DFT results

formula, symmetry, theory, formation energy [eV per atom]
Ta2PdTe7, C2/m, r2SCAN+rVV10, -0.38